We ran SevenNet-l3i5 (machine-learned potential) on K6Hg3O (space group C2/m) and found that its K0 is 11 GPa. We ran DFT (r2SCAN) on hexagonal intermetallic SrCuSn (space group P6₃/mmc, #194) and found that its frequency of the lowest Γ-point optical mode (negative values denote imaginary frequencies) is 55.85 cm^-1. We ran DFT (r2SCAN) on monoclinic GaInOSe₂ (space group Cc, #9) (remark: doubtful: it relaxed to a cell whose proportions differ from the given one's by over 8%) and found that its static dielectric constant is 11. We ran PET-OMat-S (machine-learned potential) on chalcopyrite-type CuPN₂ (+1.6% uniaxial strain along [001]) and found that its strain energy Es is 1.466 meV per atom and its uniaxial normal stress (compression negative) is 3.068 GPa.